Task: estimate the DFT-PBEsol result for substitutional Sn solute at the (221)[1-10] Σ9 symmetric tilt grain boundary of fcc Au (one Sn atom per 0.51 nm² of GB area, tension normal to the GB at 0 K, lateral lattice parameters fixed, 76-site bicrystal, minimum width 5.8 Å, GB spacing 13 Å) (remark: not checked against measurements).
Answer: ideal tensile strength change Δσ$_{max}$/σ$_{max}$(clean GB) -27.0 %

Task: estimate the RPBE result for interstitial C at the Σ7 (321)[-111] symmetric tilt grain boundary in bcc W (one C atom per 0.38 nm² of GB area, tension normal to the GB at 0 K, lateral lattice parameters fixed, 60-site bicrystal, minimum width 5.5 Å, GB spacing 13 Å) (remark: not checked against measurements; the boundary with C gave way in part first, so it may depend much on the loading steps; too small to tell from the scatter between runs).
Answer: ideal tensile strength change Δσ$_{max}$/σ$_{max}$(clean GB) -7.1 %